First-principles data

We ran r2SCAN+rVV10//rev-vdW-DF2 on BH2 adsorbed on Rh(111) precovered with 1.3 hfac per nm² (1.57 nm² cell, hfac: hexafluoroacetylacetonate) (remark: the same calculation in rev-vdW-DF2 missed its lab check on clean surfaces; the slab's lower magnetic state isn't used; the clean surface's cell may differ in width) and found that its change in adsorption energy relative to the clean surface (positive = weaker binding) is 0.03 eV.